DFT results

TaN(100) (cubic, clean, distorted), surface Ta atom (bonded to 5 N, and to O of the adsorbate; 0.6 Å below the adsorbate-free surface's top heavy atom) beside intact adsorbed H2O2, surface coverage 0.65 nm⁻²
functional: r2SCAN on r2SCAN+rVV10 geometries
remark: the thin slab distorts; the surface is metastable, as it has a lower form; at best metastable, as a reacted form is lower
ground-state partial charge on Ta from Bader analysis: 1.81 e
Bader charge of Ta with the core hole (hole charge included): 1.30 e